Computed values

Calculations on the (110) surface of Ta3NbMo2 (P4/mmm) (6.8 Å film) with DFT-HSE06 (remark: doubtful) yield a density of states N(E) averaged over approximately EF ± 0.2 eV of 0.801 states/eV per atom.
With GW (G0W0@r²SCAN), we obtain for Bi substituting for Mg (site 1 of 3) in wadsleyite (Mg2SiO4) (Imma) (1 in 8) (remark: doubtful) a calculated widest gap in the density of states around EF of 2.701 eV. In experiments on undoped Mg2SiO4 (forsterite, Pnma), the band gap is 8.8 eV.
With DFT-PBEsol, we obtain for a (110) slab of ScCoPtGa (F-43m) (8.7 Å thick) a net magnetic moment μ of 0.04 μ_B/atom.
With DFT-r2SCAN, we obtain for LaPdAuAg (R3m) a lattice constant a of 4.651 angstrom, a c of 14.29 angstrom, a ρ of 10.24 g/cc, a ⟨dNN⟩ of 2.831 angstrom and a smallest interatomic separation of 2.730 angstrom.
Calculations on K2MnH6 (Fm-3m) with DFT-r2SCAN yield a calculated widest gap in the density of states around EF of 3.529 eV and a calculated energy gap between occupied and unoccupied states of 3.529 eV.
Calculations on a neutral cobalt vacancy in Ca2CoPtN (P4/mmm) (30-atom simulation cell) with r²SCAN+rVV10 (remark: doubtful) yield a spin polarization near EF of -52.52 %, a cell spin magnetic moment of 6.994 μB and a maximum site-projected spin moment of 1.827 μB.
Calculations on a germanium dopant on a silicon site in LaRu2Si2N (I4/mmm) (dopant: Ge, 25%) with DFT-PBEsol yield a density of states N(E) averaged over approximately EF ± 0.4 eV of 0.424 states/eV per atom.
Calculations on HfMnIrRh (F-43m) with DFT-PBEsol yield a density of states N(E) averaged over approximately EF ± 0.4 eV of 0.442 states/eV per atom, a spin polarization near EF of -15.26 % and a maximum site-projected spin moment of 3.878 μB.
With r²SCAN+rVV10, we obtain for a neutral sulfur vacancy (site 2 of 2) in Mg3S2Se (Cc) (48 atoms per supercell, pure elements as reference) a formation enthalpy of 4.88 eV.
With PET-OMat-S (machine-learned potential), we obtain for the (010) surface of Cu2AsSe2S (Cmc21) (11.0 Å film) a γ_surf of 0.09 J/m2.
Calculations on a 2D form of GeTiTe3 with DFT-PBEsol yield a density of states N(E) averaged over approximately EF ± 0.4 eV of 0.628 states/eV per atom, a spin polarization near EF of 15.72 % and a maximum site-projected spin moment of 0.190 μB.
Calculations on a (10-10) slab of EuHgPb (P63mc) (17.2 Å thick) with DFT-HSE06 (remark: doubtful: it includes the strain energy of another functional's geometry) yield a γ_surf of 0.77 J/m2.
With DFT-HSE06, we obtain for K2GeI4 (Fmmm) a calculated band gap of 1.42 eV.
Calculations on a manganese dopant on a cobalt site in Rb2CoSe2 (Ibam) (1 in every 6 substituted) with PBEsol+DMFT (remark: not the ground state) yield a largest screened d-shell local moment in the paramagnetic phase of 4.765 μB and a largest instantaneous d-shell magnetic moment of 4.789 μB.
Calculations on VGeO4 (I41md) with DFT-r2SCAN yield an elastic modulus C33 of 494.4 GPa, an elastic modulus C44 of 155.0 GPa, a maximum site-projected spin moment of 0.875 μB, a Hill-averaged Poisson ratio of 0.271, a longitudinal sound velocity vl (polycrystalline) of 9.056 km/s and a transverse wave speed cT in a polycrystalline solid of 5.075 km/s.
With DFT-r2SCAN, we obtain for a platinum dopant on a palladium site (4-fold site) in Y2Pd3RhGe4 (C222) (1 in every 9 substituted) a lattice constant a of 5.778 angstrom, a b-axis lattice constant of 5.778 angstrom, a c of 10.79 angstrom, a ⟨d⟩ from the doped site to its 4 NNs of 2.498 angstrom and a ΔV_atom/V_atom of -0.009 %.
With HISS, we obtain for the (110) surface of KVCl6 (F-43m) (13.6 Å film) a conduction band minimum below the vacuum level of 6.27 eV.
Calculations on BeTl2GeTe4 (I-42m) with PET-OMat-S (machine-learned potential) yield a bulk modulus K of 23 GPa.
With DFT-r2SCAN, we obtain for a (11-20) slab of Ti4N3 (R-3m) (5.9 Å thick) a density of states N(E) averaged over approximately EF ± 0.2 eV of 0.667 states/eV per atom.
With r²SCAN+D3(BJ), we obtain for an iodine dopant on a selenium site in 2H-NbSe2 (1 in every 16 substituted) a substitution energy E_sub of -0.20 eV.
Calculations on Te substituting for Se in Th2N2Se (P-3m1) (1 in 6) with DD-RSH-CAM yield a calculated widest gap in the density of states around EF of 2.542 eV and a calculated energy gap between occupied and unoccupied states of 2.542 eV.
With DFT-HSE06, we obtain for antiperovskite Co3InN a maximum site-projected spin moment of 1.155 μB.
Calculations on a (010) slab of BaCaCdPAs (Cmc21) (8.6 Å thick) with vdW-DF yield a conduction band minimum below the vacuum level of 1.24 eV.
With r²SCAN+rVV10, we obtain for a (110) slab of Y4RuNi3 (P4/mmm) (9.5 Å thick) a density of states N(E) averaged over approximately EF ± 0.2 eV of 0.684 states/eV per atom.